DFT results

crystal  case  method  remark  enthalpy relative to the separated reactants at 298 K [kJ mol⁻¹]
the product complex of the gas-phase ligand exchange Rh(Me-amd)(CO)2 + Zn(C2H5)2 → Rh(C2H5)(CO)2 + Zn(Me-amd)(C2H5)  singlet; Me-amd: N,N'-dimethylacetamidinate  r²SCAN-D4//ωB97X-D3(BJ)  not checked against measurements  -117.8